Computed values

compound, case, method, remark, "monolayer thickness (from the uncoated surface's top atom to the molecules', not counting H) [Å]"
clean wurtzite ZnO(10-10), "ordered monolayer of the sulfonic acid C10H5F17O3S (R-SO3H → RSO3* + H*, R = 1H,1H,2H,2H-perfluorodecyl, H* on a surface anion), 2.39 molecules/nm², 2 per cell", rev-vdW-DF2, this kind of calculation missed its lab check, 11.6